First-principles data

We ran r2SCAN on Ir on Zr's site in ZrSi2 (Cmcm) (remark: not checked against measurements) and found that its solution energy of Ir relative to bulk Ir and bulk Zr is 2.46 eV.
When Sc(Au) in Au (No. 225) is calculated with r2SCAN (remark: not checked against measurements), the dissolution energy of Sc, referenced to bulk Sc is -2.54 eV.